According to RPBE on r2SCAN geometries, gallium in place of an tantalum atom in amorphous TaC (mean over sites) (remark: not checked against measurements; a learned potential made the glass; some hops end in hardly any well; other atoms move most in some hops; some hops don't start from their lowest state; sites were chosen for an easy hop of the host's atom) has a barrier to hop into a neighbouring Ta vacancy of 0.37 eV.